Simulation summary

ScAl₃ (scandium trialuminide) (I4/mmm) by r²SCAN -> r2SCAN electron-phonon resistivity at room temperature in the lowest-resistivity direction, including any SOC correction 12.44 μΩ cm
YNbB₄ (P6/mmm), spin-orbit: if heavy by r²SCAN -> r2SCAN electron-phonon resistivity at room temperature in the lowest-resistivity direction, including any SOC correction 7.12 μΩ cm, ρ_max/ρ_min over directions (r2SCAN, SOC-corrected where applicable) 2.10, ρ_ph(77 K) from Ziman's formula (r2SCAN, with any SOC correction) 0.47 μΩ cm, temperature coefficient of the phonon-limited resistivity at room temperature (r2SCAN, with any spin-orbit correction) 0.515 % per K, τ_Drude(300 K) 27.6 fs, r2SCAN plasma frequency 4.53 eV